Simulation summary

[r²SCAN] yttrium nickel arsenide Y₃Ni₄As₄ (Immm, No. 71): bulk modulus = 122 GPa
[LDA] Hf₅O₂N₅ (C2/m, No. 12): density = 12.31 g/cm³, energy above competing phases = 35 meV/atom, states at Fermi level = 0.10 per eV per atom
[r²SCAN] cerium iridium boride CeIr₂B (P6₂22, No. 180), (11-21) slab (remark: perhaps lowered by a distortion): surface energy = 1.59 J/m2
[r²SCAN+rVV10, without spin-orbit coupling, at 300 K] InPS₄ (I-4, No. 82): density-of-states mass of the electrons = 0.93 mₑ, density-of-states mass of the holes = 1.55 mₑ
[r²SCAN+rVV10, against HSE06's band edges] Hg2CdTe2S (Cmc21), interstitial F: defect's donor level, below the conduction-band bottom = 0.40 eV, defect's acceptor level, above the valence-band top = 0.27 eV, defect's deepest level, from the nearer band edge = 0.27 eV
[r²SCAN] Zr₃Te₂S₄ (P-3m1, No. 164): bulk modulus = 24 GPa
[r²SCAN] praseodymium manganese oxide PrMnO₄ (P2₁/c, No. 14) (remark: 4f moments left out; the magnetic order is undecided): net magnetic moment = 0.33 μB/atom
[r²SCAN] manganese cobalt germanide MnCoGe₄ (I4/m, No. 87): volume = 15.1 Å³/atom
[r²SCAN+rVV10] silver tin selenide Ag₄SnSe₅ (I4/m, No. 87), neutral Ag vacancy, Ag-rich limit: formation energy = 0.76 eV
[the study of a defect in HSE06 (with r²SCAN's lattice and size correction)] orthorhombic yttrium molybdate (Pbcn, No. 60), Hf atom occupying an Y lattice site: defect's donor level by HSE06, below the conduction-band bottom = 0.65 eV, defect's deepest level by HSE06, from the nearer band edge = 0.65 eV
[r²SCAN] Ca6SnO8 (Fm-3m): mean linear thermal expansion at 300 K in the full quasi-harmonic approximation by r2SCAN = 11.2 10⁻⁶/K, share of the positive part of the expansion at 300 K that modes with a negative Grüneisen parameter cancel, by r2SCAN = 0.00 %
[r²SCAN] GdFeO₃ (gadolinium orthoferrite) (Pnma, No. 62), (121) slab: surface energy = 1.25 J/m2
[r²SCAN] magnesium cobalt boride MgCo₄B₄ (P4₂/nmc, No. 137): volume = 9.0 Å³/atom
[the study of doping limits (r²SCAN, against HSE06's band edges)] CuCdAlTe3 (Cm): n-type doping limit below the conduction-band bottom = 0.687 eV, p-type doping limit above the valence-band top = -0.06 eV
[r²SCAN+rVV10] strontium copper antimonide SrCu₂Sb₂ (P4/nmm, No. 129): density = 6.89 g/cm³, energy above competing phases = -10 meV/atom, cohesive energy = 3.67 eV/atom, states at Fermi level = 0.28 per eV per atom
[r²SCAN] Ba3AlO5 (Pnma), (011) surface: surface energy = 0.57 J/m2
[HSE06+D3] Bi₂Se₃ (bismuth(III) selenide) (Pnma, No. 62): net magnetic moment = 0.00 μB/atom
[r²SCAN+rVV10] GeC6P2H18Cl4 (P21/c), (10-1) surface: surface energy = 0.14 J/m2
[HSE] barium lanthanum silver sulfide Ba₂LaAg₅S₆ (C2/m, No. 12): computed band gap = 2.21 eV
[HSE] lanthanum scandium aluminum oxide La₈Sc₇AlO₂₄ (P-1, No. 2): formation energy = -3.63 eV/atom
[r²SCAN] LaPd₂In₂ intermetallic (P2₁/m, No. 11): density = 8.40 g/cm³, energy above competing phases = 28 meV/atom, cohesive energy = 4.16 eV/atom, states at Fermi level = 0.51 per eV per atom
[r²SCAN+rVV10] Cd5Te4Se (P3m1), interstitial F: volume that one added F atom takes up = -3.8 Å³, change of the cell's net moment with one F atom added = 0.00 μB
[r²SCAN] InZnGeAs₃(101) (C222₁, No. 20): surface energy = 0.64 J/m2
[HSE] Ag2MgSiTe4 (I-42m): net magnetic moment = 0.00 μB/atom